formula	space group	case	theory	formation energy [eV per atom]
YbCuAl2	R-3m	-	DFT-r2SCAN	-0.43
Al₁₆CrSn₇O₃₂ (aluminum chromium tin oxide)	Cm, monoclinic	-	DFT-r2SCAN	-2.68
Al31NbO48	R3	-	DFT-r2SCAN	-3.25
Nb₂Te₃ (niobium telluride)	C2/m, monoclinic	-	DFT-r2SCAN	-0.53
SrSnO₃ (strontium tin oxide)	P6₃/mmc, hexagonal	NM calculation	DFT-r2SCAN	-2.30
LuPt₂Ge (lutetium platinum germanide)	Pnma, orthorhombic	-	DFT-r2SCAN	-1.07
Hf₂Cu₂In intermetallic	P4₂/mnm, tetragonal	-	DFT-r2SCAN	-0.28
CaLi₂O₄Si	I4̄2m, tetragonal	-	r2SCAN+rVV10	-2.96
Sc₆Sn₂O (scandium tin oxide)	P3̄m1, trigonal	-	r2SCAN+rVV10	-1.20
BaZnO₂ (barium zinc oxide)	P3₁21, trigonal	-	DFT-r2SCAN	-2.26
GaO₄Sb	Cmmm, orthorhombic	-	DFT-r2SCAN	-1.78
SrCa₃V₄O₁₂ (strontium calcium vanadium oxide)	Pm, monoclinic	-	r2SCAN+U	-2.94